Calculated properties

SnZnSe2 (R3m), sheet, 2 layers | PBE+D3(BJ) (remark: doubtful) | electron affinity 4.0 eV
Al4BSb5 (Imm2) | SevenNet-0 (machine-learned potential) | energy of formation 0.0 eV per atom
Ba2LaCu3O6 (P4/mmm), Sr substituting for Ba, 1 in 4 | PBE (remark: doubtful: it includes the strain energy of another functional's geometry) | substitution energy 0.1 eV
ordered In0.5Ga0.5S (R3m), ultrathin sheet, 4 monolayers | r²SCAN+D4 (remark: doubtful) | ionization potential 6.5 eV
Mg5ZnO6 (Cm), point defect V_Mg[0] (site 5 of 5), 36-atom supercell, elemental reference states | SevenNet-0 (machine-learned potential) | defect formation energy 7.2 eV
Zr3NbB8 (P6/mmm) | PET-MAD-S 1.6 (machine-learned potential) | energy of formation -1.0 eV per atom
NbNiSi (P42/mmc), (101) facet, 13.2 Å thick film | PBE | density of states within about 0.2 eV of the Fermi level 0.914 states/eV per atom
Sb2Se2Te, neutral Se vacancy (3-fold site) in a sheet, under -1.5% of biaxial strain in its plane, 35-atom cell | PBE | calculated widest gap near the Fermi level 0.461 eV | calculated gap between filled and empty levels 0.461 eV
ordered Al0.875In0.125P0.375As0.25Sb0.375 (Pm) | r2SCAN | hole mass (harmonic mean over directions) 0.251 m_e | energy of mixing from In8P3As2Sb3 and Al8P3As2Sb3 in the Pm structure 13.38 meV/atom
FeCoB2 (I-4m2) | PBEsol | energy of formation -0.4 eV per atom
ordered In0.5Al0.5P0.5Sb0.25As0.25 (Pm) | PBEsol | lattice constant a 7.240 Å | lattice constant b 4.168 Å | lattice constant c 7.203 Å | density 4.395 g/cm³ | mean distance to the nearest neighbour 2.464 Å | mean distance from As to its 4 nearest neighbours 2.557 Å
SnGeSi6 (Cm) | r²SCANh (remark: doubtful: it includes the strain energy of another functional's geometry) | energy of mixing from GeSi3 and SnSi3 in the C2/m structure 3.363 meV/atom